DFT results

Within r2SCAN, MgPd$_6$Bi [P4/mmm] is found to have a reflectance (λ = 450 nm) of 61 %, a reflectance (λ = 550 nm) of 62 %, a reflectance (λ = 633 nm) of 63 % and a reflectance (λ = 650 nm) of 63 %.
Within r2SCAN, Sr$_2$Au$_3$Ga$_4$Al [P-4m2] is found to have a reflectance (λ = 450 nm) of 52 %, a reflectance (λ = 550 nm) of 63 %, a reflectance (λ = 633 nm) of 59 % and a reflectance (λ = 650 nm) of 59 %.
Within r2SCAN, HoMgSn [I4/mmm] is found to have a reflectance (λ = 450 nm) of 44 %, a reflectance (λ = 550 nm) of 47 %, a reflectance (λ = 633 nm) of 44 % and a reflectance (λ = 650 nm) of 44 %.
Within r2SCAN, Fe3Co4 [R-3m] is found to have a reflectance (λ = 450 nm) of 50 %, a reflectance (λ = 550 nm) of 50 %, a reflectance (λ = 633 nm) of 49 % and a reflectance (λ = 650 nm) of 49 %.
Within r2SCAN, Hf$_2$VCo$_3$ [R-3m] is found to have a reflectance (λ = 450 nm) of 61 %, a reflectance (λ = 550 nm) of 60 %, a reflectance (λ = 633 nm) of 56 % and a reflectance (λ = 650 nm) of 57 %.
Within r2SCAN, Au$_4$In$_3$Si [Pmm2] is found to have a reflectance (λ = 450 nm) of 78 %, a reflectance (λ = 550 nm) of 78 %, a reflectance (λ = 633 nm) of 80 % and a reflectance (λ = 650 nm) of 79 %.
Rh$_2$Te$_3$ [R-3c] was studied in r2SCAN, where its reflectance (λ = 450 nm) equals 51 %, its reflectance (λ = 550 nm) equals 54 %, its reflectance (λ = 633 nm) equals 48 % and its reflectance (λ = 650 nm) equals 47 %.
Within r2SCAN, Sc$_2$FePt [P4/mmm] is found to have a reflectance (λ = 450 nm) of 45 %, a reflectance (λ = 550 nm) of 49 %, a reflectance (λ = 633 nm) of 55 % and a reflectance (λ = 650 nm) of 55 %.
MgPt7 [Fm-3m] was studied in r2SCAN, where its reflectance (λ = 450 nm) equals 65 %, its reflectance (λ = 550 nm) equals 74 %, its reflectance (λ = 633 nm) equals 79 % and its reflectance (λ = 650 nm) equals 79 %.
Within r2SCAN, Sc$_2$Pd$_5$Ge [Pbam] is found to have a reflectance (λ = 450 nm) of 53 %, a reflectance (λ = 550 nm) of 53 %, a reflectance (λ = 633 nm) of 52 % and a reflectance (λ = 650 nm) of 52 %.
Ca$_3$Pd$_4$Al$_7$ [C2/m] was studied in r2SCAN, where its reflectance (λ = 450 nm) equals 61 %, its reflectance (λ = 550 nm) equals 65 %, its reflectance (λ = 633 nm) equals 67 % and its reflectance (λ = 650 nm) equals 67 %.
Li2MgSbS4 [Imma] was studied in r2SCAN, where its reflectance (λ = 450 nm) equals 25 %, its reflectance (λ = 550 nm) equals 23 %, its reflectance (λ = 633 nm) equals 21 % and its reflectance (λ = 650 nm) equals 21 %.
tetragonal ZnNb₅B₂ [#140] was studied in r2SCAN, where its reflectance (λ = 450 nm) equals 53 %, its reflectance (λ = 550 nm) equals 52 %, its reflectance (λ = 633 nm) equals 55 % and its reflectance (λ = 650 nm) equals 56 %.
Within r2SCAN, L12 CrPt3 [Pm-3m] is found to have a reflectance (λ = 450 nm) of 59 %, a reflectance (λ = 550 nm) of 67 %, a reflectance (λ = 633 nm) of 68 % and a reflectance (λ = 650 nm) of 70 %.
Within r²SCAN+rVV10, Cu$_2$GeTe$_3$ [Imm2] is found to have a reflectance (λ = 450 nm) of 37 %, a reflectance (λ = 550 nm) of 34 %, a reflectance (λ = 633 nm) of 30 % and a reflectance (λ = 650 nm) of 30 %.
CaY$_5$Ag$_6$ [Cmmm] was studied in r2SCAN, where its reflectance (λ = 450 nm) equals 37 %, its reflectance (λ = 550 nm) equals 34 %, its reflectance (λ = 633 nm) equals 55 % and its reflectance (λ = 650 nm) equals 59 %.